First-principles data

ωB97X-D3(BJ) gives gaseous WF6(NHMe2)⁻ (doublet, in loosely held pieces, anion of: (dimethylamine)hexafluorotungsten) a shortest W-F distance of 1.868 Å and a W-N distance of 4.081 Å.
PBE0-D3(BJ) gives gaseous WF5(NHtBu) a shortest W-F distance (centre to ligand) of 1.836 Å, a longest W-F distance (centre to ligand) of 1.871 Å, a W-N distance (centre to ligand) of 1.923 Å, an intrinsic atomic orbital charge on the central W of 2.33 e and a Bader charge on the central W of 3.40 e.